First-principles data

crystal	system	method	remark	result
bare TiN(100)	reaction RuO4 → RuO3* + O* at a full inhibitor layer of N,N-dimethylaniline (bound by PhNMe2 → C8H10N* + ½ H2; 2.2 per nm²), 1.78 nm² cell	r2SCAN+rVV10	an unconfirmed saddle; its electronic state is in doubt	q_Bader of the reacting Ti atom at the transition state 2.04 e; q_Bader of the reacting Ru atom at the transition state 1.59 e; q_Bader of the reacting O atom at the transition state -1.00 e
CH₃CH(CH₃)NC(CH₃)NC(CH₃)CH₃ on Al/Ni-terminated NiAl(110)	-	detailed balance with unit sticking on r2SCAN+rVV10//rev-vdW-DF2	the same calculation in rev-vdW-DF2 missed its lab check on binding energies	base-10 logarithm of the desorption rate constant in s⁻¹ at 200 °C 0.7; base-10 logarithm of the desorption rate constant in s⁻¹ at 300 °C 4.2; base-10 logarithm of the desorption rate constant in s⁻¹ at 400 °C 6.6